Calculated properties

crystal; space group; case; theory; remark; result
tetragonal BaTiO3; P4mm; Ca on Ti's site; r2SCAN with HSE06 band edges + a polaron self-interaction correction; "the perfect host is probably unstable at 0 K; a charge may not be stable"; "ZPL of the conduction-band-to-defect transition (initial charge state -1) 2.85 eV; lattice relaxation energy for electron capture by the -1 charge state 0.93 eV; mean phonon energy Eph for capture of an electron by the -1 charge state 57 meV; lower limit of the Huang-Rhys parameter for electron capture at q = -1 16.3; classical barrier for electron capture by multiphonon emission at a center of charge -1 0.99 eV; emission FWHM at room temperature for electron capture in charge state -1 0.61 eV"
PbZrO3; Pbam; interstitial Cu; DFT-HSE06; "a lower state may be missing; the carriers may be the host's own; this method missed its lab check on levels"; "ZPL of the conduction-band-to-defect transition (initial charge state +2) 2.42 eV; lattice relaxation energy for electron capture by the +2 charge state 1.58 eV; mean phonon energy Eph for capture of an electron by the +2 charge state 51 meV; lower limit of the Huang-Rhys parameter for electron capture at q = +2 30.9; classical barrier for electron capture by multiphonon emission at a center of charge +2 0.11 eV; emission maximum assuming radiative electron capture by a center of charge +2 0.84 eV"
Pb₂ZrTiO₆; R3m, rhombohedral; interstitial Pd (Pdᵢ); DD-RSH-CAM; "a lower state may be missing; this method missed its lab check on levels"; "no-phonon line energy for hole trapping by the defect in charge state +1 2.34 eV; reorganisation energy λ for hole capture by a centre of charge +1 1.40 eV; luminescence band maximum for radiative capture of a hole by the defect with charge +1 0.94 eV; spectral width of the emission at room temperature (h⁺ capture, initial q = +1) 0.73 eV"
Al₇BN₈; Cm, monoclinic; substitutional Ir on the Al site (Ir_Al), chemically ordered alloy, 4b site, 4 N neighbors, mean bond length 1.90 Å; r2SCAN with HSE06 band edges; -; "ZPL of the conduction-band-to-defect transition (initial charge state +1) 2.82 eV; lattice relaxation energy for electron capture by the +1 charge state 0.66 eV; mean phonon energy Eph for capture of an electron by the +1 charge state 86 meV; lower limit of the Huang-Rhys parameter for electron capture at q = +1 7.6; classical barrier for electron capture by multiphonon emission at a center of charge +1 1.78 eV; emission FWHM at room temperature for electron capture in charge state +1 0.58 eV"
ordered Mg₀.₂₅Zn₀.₇₅Se; P-43m, cubic; interstitial Ni (Niᵢ), chemically ordered alloy; DFT-HSE06; "a lower state may be missing; this method missed its lab check on levels"; "no-phonon line energy for hole trapping by the defect in charge state 0 2.12 eV; reorganisation energy λ for hole capture by a centre of charge 0 0.47 eV; average vibrational quantum for hole capture by a center of charge 0 22 meV; lower bound on the Huang–Rhys factor S for hole capture in charge state 0 21.5; classical activation energy for non-radiative capture of a hole by the defect with charge 0 1.44 eV; luminescence band maximum for radiative capture of a hole by the defect with charge 0 1.65 eV"
YAl₃N₄; Cm, monoclinic; substitutional K on the Al site (K_Al), ordered compound, not a random alloy, Wyckoff site 2a, 4 × N at d_avg = 1.95 Å; r2SCAN with HSE06 band edges + a polaron self-interaction correction; -; "ZPL of the conduction-band-to-defect transition (initial charge state -1) 2.14 eV; lattice relaxation energy for electron capture by the -1 charge state 0.64 eV; mean phonon energy Eph for capture of an electron by the -1 charge state 67 meV; lower limit of the Huang-Rhys parameter for electron capture at q = -1 9.5; classical barrier for electron capture by multiphonon emission at a center of charge -1 0.87 eV; emission FWHM at room temperature for electron capture in charge state -1 0.53 eV"
rhombohedral Bi2Se3; R-3m; interstitial N; r2SCAN+rVV10 with HSE06 band edges; "a lower state may be missing; this method missed its lab check on levels"; "ZPL of the conduction-band-to-defect transition (initial charge state +1) 0.42 eV; lattice relaxation energy for electron capture by the +1 charge state 0.48 eV; classical barrier for electron capture by multiphonon emission at a center of charge +1 0.00 eV"
α-Ga2O3; R-3c; interstitial Ag; DFT-HSE06; "a lower state may be missing; this method missed its lab check on levels"; "ZPL of the conduction-band-to-defect transition (initial charge state +2) 2.79 eV; lattice relaxation energy for electron capture by the +2 charge state 1.21 eV; mean phonon energy Eph for capture of an electron by the +2 charge state 72 meV; lower limit of the Huang-Rhys parameter for electron capture at q = +2 16.9; classical barrier for electron capture by multiphonon emission at a center of charge +2 0.51 eV; emission maximum assuming radiative electron capture by a center of charge +2 1.58 eV"
cubic BAs; F-43m, cubic; substitutional I on the As site (I_As); r2SCAN with HSE06 band edges; -; ZPL of the conduction-band-to-defect transition (initial charge state +2) 0.94 eV
cubic Sc₂O₃; -; substitutional Pd on the Sc site (Pd_Sc), lattice site of multiplicity 8 and Wyckoff letter a, bonded to 6 O, bond lengths averaging 2.12 Å; r2SCAN with HSE06 band edges; -; "ZPL of the conduction-band-to-defect transition (initial charge state 0) 2.87 eV; lattice relaxation energy for electron capture by the 0 charge state 1.25 eV; mean phonon energy Eph for capture of an electron by the 0 charge state 66 meV; lower limit of the Huang-Rhys parameter for electron capture at q = 0 18.8; classical barrier for electron capture by multiphonon emission at a center of charge 0 0.52 eV; emission FWHM at room temperature for electron capture in charge state 0 0.73 eV"
wurtzite BeO; -; substitutional Re on the Be site (Re_Be); DD-RSH-CAM; -; "no-phonon line energy for hole trapping by the defect in charge state 0 6.71 eV; reorganisation energy λ for hole capture by a centre of charge 0 1.31 eV; average vibrational quantum for hole capture by a center of charge 0 104 meV; lower bound on the Huang–Rhys factor S for hole capture in charge state 0 12.6; classical activation energy for non-radiative capture of a hole by the defect with charge 0 5.55 eV; luminescence band maximum for radiative capture of a hole by the defect with charge 0 5.40 eV"